compound & space group & system & theory & calculated band gap [eV] \\
\hline
Ni$_{8}$P$_{2}$Sc & C2/m & (001) slab, d$_{slab}$ = 20.2 Å & r2SCAN & 0.00 \\